{"formula": "gas-phase reaction Si(CH3)3(NHSi(CH3)3) + cyclo[OSiH2OSiH2OSiH2] → Si(CH3)3(NHSiH2OSiH2OSiH2OSi(CH3)3)", "case": "second reactant: a molecular model of a siloxane ring of three Si; surface modeled: silica", "xc": "transition-state theory with Eckart tunneling on ωB97M-V//ωB97X-D3(BJ)", "remark": "not checked against measurements", "log10 of the high-pressure-limit rate constant (cm³ molecule⁻¹ s⁻¹) at 100 °C": -32.2, "log10 of the high-pressure-limit rate constant (cm³ molecule⁻¹ s⁻¹) at 200 °C": -29.0, "log10 of the high-pressure-limit rate constant (cm³ molecule⁻¹ s⁻¹) at 300 °C": -26.9, "log10 of the high-pressure-limit rate constant (cm³ molecule⁻¹ s⁻¹) at 400 °C": -25.4}